{"formula": "C10H12N2O8Te2", "sg": "P-1, No. 2", "xc": "r2SCAN+D3(BJ)", "enthalpy of formation [eV per atom]": -0.3}
{"formula": "Cd6 Hg1 Te7", "sg": "R3m, No. 160", "xc": "PBEsol", "enthalpy of formation [eV per atom]": -0.3}
{"formula": "Ir2 Nb1", "sg": "Fd-3m, No. 227", "xc": "r²SCAN", "enthalpy of formation [eV per atom]": -0.3}
{"formula": "N3 Zr4", "sg": "C2/m, No. 12", "xc": "PET-MAD-S 1.6 (machine-learned potential)", "enthalpy of formation [eV per atom]": -1.8}
{"formula": "Al1 Cu1 Pt2", "sg": "P2/m, No. 10", "xc": "LDA", "remark": "doubtful: it includes the strain energy of another functional's geometry", "enthalpy of formation [eV per atom]": -0.5}
{"formula": "C9 Cl5 N1", "sg": "P-1, No. 2", "xc": "r2SCAN+D3(BJ)", "enthalpy of formation [eV per atom]": 0.2}
{"formula": "Ti4RuFe3", "sg": "I4/mmm", "case": "I4/mmm order with 50% unlike pairs", "xc": "PET-OMat-S (machine-learned potential)", "enthalpy of formation [eV per atom]": -0.5}
{"formula": "La1 N1 Sc2 Zn1", "sg": "P4/mmm, No. 123", "xc": "MACE-MPA-0 (machine-learned potential)", "enthalpy of formation [eV per atom]": -0.8}
{"formula": "strontium calcium orthosilicate", "sg": "Cmcm, No. 63", "xc": "MACE-MPA-0 (machine-learned potential)", "enthalpy of formation [eV per atom]": -3.0}
{"formula": "ordered Zn0.5Hg0.5S", "sg": "P2_1/m, No. 11", "xc": "r2SCAN+rVV10", "enthalpy of formation [eV per atom]": -0.5}
{"formula": "C4 Ta7 V1", "sg": "Pm, No. 6", "xc": "SCAN", "remark": "doubtful: it includes the strain energy of another functional's geometry", "enthalpy of formation [eV per atom]": -0.6}
{"formula": "CsCl3", "sg": "R-3m", "xc": "PBEsol", "enthalpy of formation [eV per atom]": -1.1}